{"formula": "NbTe2Cl2", "sg": "C2/m", "xc": "r2SCAN+D3(BJ)", "remark": "without LO-TO splitting", "top optical phonon [cm⁻¹]": 283}
{"formula": "wurtzite SiC", "case": "+1.2% strain applied along the [1-100] axis", "xc": "GFN1-xTB (tight binding)", "energy relative to the unstrained cell [meV/atom]": 1.769, "uniaxial stress, positive in tension [GPa]": 4.176}